Simulation summary

Task: estimate the r2SCAN result for diffusion of the interstitial O along the Σ3 (111)[1-10] symmetric tilt grain boundary in fluorite NiSi2 (remark: not checked against measurements).
Answer: defect segregation energy with respect to bulk NiSi₂ (negative = bound) -1.71 eV